First-principles data

With DFT-r2SCAN, we obtain for an unsupported (101) film with a thickness of 0.75 nm, made of CuAl2 (space group I4/mcm) (conduction along [1-1-1] at 300 K, partitioned by atomic-sphere projection weights, slab of 12 atomic layers cleaved to leave Al 0.34 Å above the underlying Cu plane on each face, ordered array of 4.3 Cl adatoms per nm² on the upper face) a ballistic conductance fraction on the Cl adatoms of 3.5 %, a relative contribution of atomic layer 1 from the top (aluminum) to the ballistic conductance of 4.8 %, a relative contribution of atomic layer 2 from the top (copper) to the ballistic conductance of 12.8 %, a relative contribution of atomic layer 3 from the top (aluminum) to the ballistic conductance of 4.8 %, a relative contribution of atomic layer 4 from the top (aluminum) to the ballistic conductance of 5.2 % and a relative contribution of atomic layer 5 from the top (copper) to the ballistic conductance of 12.3 %.